DFT results

Crystal & Space group & System & Theory & Remark & Result \\
\hline
(010) GaIn2P3 surface & Imm2, No. 44 & film 18.2 angstroms in thickness & rVV10 & doubtful: it includes the strain energy of another functional's geometry & γ_surf 0.83 J/m² \\
ordered Hf0.5Zr0.5N & P-3m1, No. 164 & scandium replacing zirconium, on 1 of 8 sublattice sites & PET-OMat-S (machine-learned potential) & - & substitution energy -0.24 eV \\